Calculated properties

## tetragonal BaAg3Si in I4mm
DFT (PBEsol) results
atomic volume: 22.3 Å3/atom

## trigonal RbHgInBr6 in P312
DFT (PBEsol) results
atomic volume: 36.5 Å3/atom

## Mg2Cu3S4Te in R3m, -3% uniaxial strain along [0001]
DFT (PBEsol) results
atomic volume: 20.2 Å3/atom

## monoclinic Sr2CaSnTe4 in P2/m
WC results
atomic volume: 33.9 Å3/atom